Simulation summary

Within r2SCAN, Zn as a dilute alloying solute in orthorhombic CaMg₂Au (No. 63) (remark: it replaces Au; with a chemical potential of -1.71 eV for the replaced atom) is found to have a heat of solution from its element of -0.32 eV.